Simulation summary

According to vdW-DF, the TiFe₂Rh(110) surface (space group F4̄3m, No. 216) (t_film = 8.3 Å) (remark: doubtful) has a vacuum work function of 4.23 eV.

At the vdW-DF-C09 level, a (100)-oriented film of NiAu₂In (~8 Å thick ({110} of the parent tetragonal lattice), outermost In replaced by Sn) shows a vacuum work function of 4.74 eV.

At the SCAN+rVV10 level, the aluminum diboride(101̄1) surface (space group P6/mmm, No. 191) (t_film = 10.2 Å) shows a vacuum work function of 4.31 eV.

At the DFT-LDA level, the MnPt₂Cu₆(100) surface (space group C2/m, No. 12) (t_film = 15.8 Å) (remark: not the ground state) shows a vacuum work function of 4.52 eV.

At the r²SCAN level, the (010) surface of Y7Pd2Se2 (space group Imm2) (22.7 Å film) shows a vacuum work function of 3.60 eV.

At the r2SCAN+SOC level, the Sr₂Pt₂Al₃(001) surface (space group C2/m, No. 12) (t_film = 6.5 Å) shows a vacuum work function of 3.56 eV.

According to GAM, the Pt₈Ni(100) surface (space group I4/mmm, No. 139) (t_film = 12.3 Å) (remark: doubtful) has a vacuum work function of 5.07 eV.

At the HSE level, a (001)-oriented film of NiCu (approximately 12 Å thick) (remark: doubtful) shows a vacuum work function of 4.12 eV.

At the HSE level, the CaPtAl₂(112̄0) surface (space group R3m, No. 160) (t_film = 10.8 Å) shows a vacuum work function of 3.97 eV.

According to WC, the Pd₅Ag₇(100) surface (space group C2/m, No. 12) (t_film = 19.3 Å) has a vacuum work function of 4.90 eV.

According to r²SCAN, a (112̄0)-oriented film of SrAl (approximately 9 Å thick, with Ga on the outermost Al sites) has a vacuum work function of 3.08 eV.

At the r²SCAN level, the BaAgGa₃(100) surface (space group I4mm, No. 107) (t_film = 4.5 Å) shows a vacuum work function of 3.48 eV.

According to optPBE-vdW, the (11-20) surface of LiRuO3 (space group R-3c) (10.1 Å film) has a vacuum work function of 5.84 eV.

At the HSE03+SOC level, the NbPt₂(100) surface (space group Immm, No. 71) (t_film = 5.6 Å) shows a vacuum work function of 4.70 eV.

According to optB86b-vdW, the SnSeTe(100) surface (space group C2/m, No. 12) (t_film = 5.8 Å) has a vacuum work function of 5.48 eV.

At the r2SCAN+rVV10 level, the (110) surface of CaIr2Sn2 (space group P4/nmm) (4.4 Å film) shows a vacuum work function of 3.90 eV.